formula & symmetry & method & remark & formation energy referenced to the Cmmm phases of CaLa$_{2}$Ni$_{2}$ and CaLa$_{2}$Co$_{2}$ [meV/atom] \\
\hline
CaLa2CoNi & Pm & DFT-LDA & doubtful: it includes the strain energy of another functional's geometry & -2.633 \\
Ca$_{2}$La$_{4}$Co$_{3}$Ni & Cm & vdW-DF-cx & doubtful: it includes the strain energy of another functional's geometry & -3.612 \\